[LAK on r2SCAN geometries] amorphous InGaZnO_x (In/Ga/Zn molar ratio 2/3/1), hydroxyl's H at interstitial H (charge -1; with two electrons trapped on metals) (remark: such values missed their lab check, which had only other elements; a learned potential made the glass; some sites may ionize in a larger cell; some sites aren't minima in HSE06; some sites include a lasting rearrangement of the glass; most sites are probably less stable than at charge +1): average absolute value of C_Q(²H) across 34 sites = 0.221 MHz, lowest absolute value of C_Q(²H) across 34 sites = 0.110 MHz, maximum magnitude of the ²H quadrupolar coupling constant C_Q over 34 sites = 0.294 MHz, SD (1σ) of abs(C_Q) for ²H over 34 sites = 0.050 MHz, ⟨abs(C_Q)⟩ of ²H over 3 sites whose O is bonded to 2 Ga = 0.225 MHz, arithmetic mean of the ²H C_Q magnitudes at the 6 sites where the O carrying the H is bound to 2 In and 1 Ga = 0.224 MHz